DFT results

Q: What does r²SCAN give for Pb substituting for Ag in AgCu2PS4 (Pmn21) (1 in 4)?
A: The lattice constant a is 7.826 Å, the lattice constant b is 6.244 Å, the lattice constant c is 6.212 Å, the mean distance from the doped site to its 4 nearest neighbours is 2.855 Å and the change in volume per atom is 2.742 %.

Task: estimate the HSE12s result for Nb2IrCo3(10-10) surface (P63/mmc) (8.2 Å film) (remark: doubtful: the cells may be in different spin or electronic states, so their differences needn't come from the stated change).
Answer: density of states within about 0.2 eV of the Fermi level 0.623 states/eV per atom

Task: estimate the PBEsol result for PdGeBi(100) surface (C2/m) (8.8 Å film).
Answer: surface energy 0.61 J/m2

Task: estimate the PBEsol result for a substitutional Te atom (Te(Si)) in diamond cubic Si (Fd-3m) (1 in 54) (remark: doubtful: the moment doesn't fit the electron count, so bands are partly filled on this k-mesh).
Answer: net spin moment of the cell 1.053 μB and largest spin moment on one atom 0.031 μB

Q: What does r²SCAN give for Ir2Rh3Ni2 (P-1)?
A: The density of states within about 0.4 eV of the Fermi level is 1.343 states/eV per atom.

Q: What does HSE06+D3(BJ) give for ordered Ga0.75Al0.25Se (P3m1)?
A: The calculated widest gap near the Fermi level is 1.689 eV and the calculated gap between filled and empty levels is 1.689 eV.

Q: What does PBE0 give for Y2VAsO8 (I-4m2)?
A: The calculated band gap is 5.76 eV.

Q: What does MACE-MPA-0 (machine-learned potential) give for ordered Zr0.8Ti0.2N(110) surface (I4/m) (10.0 Å film)?
A: The surface energy is 2.07 J/m2.

Q: What does PBEsol+U give for Cs2InCrI6 (Fm-3m) (remark: not the ground state)?
A: The net moment is 0.30 μB/atom.

Q: What does HISS give for a thin film exposing the (100) face of HfPtPd2 (about 10 Å thick ({110} on the underlying tetragonal axes), with Cu for the outermost Pd) (remark: doubtful: this k-mesh is coarse for a metal)?
A: The work function is 4.09 eV.

Q: What does PBEsol give for tetragonal zircon BiVO4(100) surface (3.7 Å film)?
A: The calculated band gap is 3.24 eV.

Q: What does PBEsol+SOC give for Co2PtSi2 (P4/mbm)?
A: The density of states within about 0.2 eV of the Fermi level is 0.596 states/eV per atom.

Task: estimate the r2SCAN+D3(BJ) result for the (110) surface of Hf2Pt2InSb (I-42d) (4.5 Å film).
Answer: ionization energy 4.13 eV

Task: estimate the r²SCAN result for ordered InAs0.25Sb0.75 (C2/m).
Answer: energy of formation -0.07 eV/atom

Q: What does BEEF-vdW give for Ti4MoWCr6 (I4/mmm)?
A: The volume is 13.9 Å³/atom.

Q: What does r²SCAN give for a Sn-on-Ga substitution (Sn(Ga)) (site 3 of 4) in Ga2AlAsSb2 (Pm) (1 in 8)?
A: The lattice constant a is 7.422 Å, the lattice constant b is 4.282 Å, the lattice constant c is 10.44 Å, the mean distance from the doped site to its 4 nearest neighbours is 2.752 Å and the change in volume per atom is 2.887 %.